Calculated properties

At the DFT (PBEsol) level, RuNiAl2 (space group P4/mmm) shows a unit-cell edge length a of 2.971 Å and a lattice constant c of 5.676 Å.

At the DFT (PBEsol) level, the (101) surface plane of RhPb₂ (space group I4/mcm, tetragonal) (d_slab = 8.8 Å) shows an average DOS within approximately ±0.2 eV of the Fermi level of 0.570 states/eV per atom.

According to r2SCAN+rVV10, ordered In₀.₅Ga₀.₅P (space group Cm, monoclinic) (remark: doubtful: it includes the strain energy of another functional's geometry) has a formation energy of -0.41 eV/atom.

At the MACE-MPA-0 (machine-learned potential) level, a neutral O vacancy (next to 3 Sn) in SnGeO4 (space group Pmn21) (24-atom cell, from the pure elements) shows a formation enthalpy of 4.08 eV.

According to DFT (PBEsol), a Br-on-S substitution (site 1 of 3) in a sheet of ordered PtSe₀.₂₅S₁.₇₅ (1 out of 21) (remark: doubtful) has an E_vac − E_F of 4.91 eV.

According to DFT (PBE), YTaW₄ (space group F4̄3m, cubic) has a formation energy of 0.10 eV/atom.

According to r2SCAN+rVV10, α-Si₃N₄ (remark: doubtful: it includes the strain energy of another functional's geometry) has a formation energy of -1.38 eV/atom. When it is measured, the formation enthalpy is -1.227 eV/atom (α).

At the DFT (PBE) level, In₂CTe (space group R3m, rhombohedral) (remark: doubtful) shows a stiffness matrix element C44 of 9.78 GPa, a Poisson's ratio from the Hill-averaged bulk and shear moduli of 0.310, a v_L (polycrystal) of 3.481 km s⁻¹, a polycrystalline shear wave velocity of 1.827 km s⁻¹ and a Debye characteristic temperature from elastic data of 206.8 K.

According to LAK, AlB2-type VB₂ has an average DOS within approximately ±0.4 eV of the Fermi level of 0.378 states/eV per atom.

At the DFT (PBEsol) level, the (001) surface plane of Ni₃Sn₂Sb₂ (space group C2/m, monoclinic) (d_slab = 10.2 Å) shows an average nearest-neighbor distance of 2.542 Å, a separation of the film's two opposite outermost atomic planes of 8.331 Å and a minimum nearest-neighbour distance of 2.449 Å.

At the DFT (PBEsol) level, Pb3ZrHfTiO9 (space group Pm) shows a formation energy of -2.53 eV/atom.

At the vdW-DF-cx level, a Cl-on-O substitution (4-fold site) in yavapaiite-type BaGeP₂O₈ (1 out of 24) (remark: doubtful: it includes the strain energy of another functional's geometry) shows an energy of substitution of 3.75 eV.